Simulation summary

| Crystal | Space group | Method | Result |
|---|---|---|---|
| Tl3Ca2TaS6 | C2/m, #12 | r2SCAN + spin-orbit coupling | valence spin splitting 0.00 meV; valence spin splitting coefficient α 0.00 eV Å; conduction spin splitting 0.00 meV; conduction spin splitting coefficient α 0.00 eV Å |
| C7H5Cl2NO | Cc, #9 | r2SCAN + spin-orbit coupling | valence spin splitting 0.00 meV; conduction spin splitting 0.00 meV |
| C12H10N2O4S | P-1, #2 | r2SCAN + spin-orbit coupling | valence spin splitting 0.00 meV; valence spin splitting coefficient α 0.00 eV Å; conduction spin splitting 0.00 meV; conduction spin splitting coefficient α 0.00 eV Å |
| SrHBr3 | Pna21, #33 | r2SCAN + spin-orbit coupling | valence spin splitting 7 meV; valence spin splitting coefficient α 0.11 eV Å; conduction spin splitting 0.00 meV |
| TlNCl | Immm, #71 | r2SCAN + spin-orbit coupling | valence spin splitting 0.00 meV; valence spin splitting coefficient α 0.00 eV Å; conduction spin splitting 0.00 meV; conduction spin splitting coefficient α 0.00 eV Å |
| Rb2LiRhF6 | R-3m, #166 | r2SCAN + spin-orbit coupling | valence spin splitting 0.00 meV; valence spin splitting coefficient α 0.00 eV Å; conduction spin splitting 0.00 meV; conduction spin splitting coefficient α 0.00 eV Å |
| RbMgInAs2 | C2/m, #12 | r2SCAN + spin-orbit coupling | valence spin splitting 0.00 meV; valence spin splitting coefficient α 0.00 eV Å; conduction spin splitting 0.00 meV; conduction spin splitting coefficient α 0.00 eV Å |
| C10H12ClNO | P-1 | r2SCAN + spin-orbit coupling | valence spin splitting 0.00 meV; valence spin splitting coefficient α 0.00 eV Å; conduction spin splitting 0.00 meV; conduction spin splitting coefficient α 0.00 eV Å |
| TlCaYCl6 | P-31c | r2SCAN + spin-orbit coupling | valence spin splitting 0.00 meV; valence spin splitting coefficient α 0.00 eV Å; conduction spin splitting 0.00 meV; conduction spin splitting coefficient α 0.00 eV Å |
| Li2NiH6 | Fm-3m, #225 | r2SCAN + spin-orbit coupling | valence spin splitting 0.00 meV; valence spin splitting coefficient α 0.00 eV Å; conduction spin splitting 0.00 meV; conduction spin splitting coefficient α 0.00 eV Å |
| C4H10SeSn | P21/c | r2SCAN + spin-orbit coupling | valence spin splitting 0.00 meV; valence spin splitting coefficient α 0.00 eV Å; conduction spin splitting 0.00 meV; conduction spin splitting coefficient α 0.00 eV Å |
| BaGaAlTe4 | P4/nbm, #125 | r2SCAN + spin-orbit coupling | valence spin splitting 0.00 meV; valence spin splitting coefficient α 0.00 eV Å; conduction spin splitting 0.00 meV; conduction spin splitting coefficient α 0.00 eV Å |
| TlSr2AcS4 | P2/m | r2SCAN + spin-orbit coupling | valence spin splitting 0.00 meV; valence spin splitting coefficient α 0.00 eV Å; conduction spin splitting 0.00 meV; conduction spin splitting coefficient α 0.00 eV Å |
| KYGeS4 | P21, #4 | r2SCAN + spin-orbit coupling | valence spin splitting 0.00 meV; conduction spin splitting 2 meV |
| RbLiHfO3 | Cmcm, #63 | r2SCAN + spin-orbit coupling | valence spin splitting 0.00 meV; valence spin splitting coefficient α 0.00 eV Å; conduction spin splitting 0.00 meV; conduction spin splitting coefficient α 0.00 eV Å |
| C6H16O4SSn | P-1 | r2SCAN + spin-orbit coupling | valence spin splitting 0.00 meV; valence spin splitting coefficient α 0.00 eV Å; conduction spin splitting 0.00 meV; conduction spin splitting coefficient α 0.00 eV Å |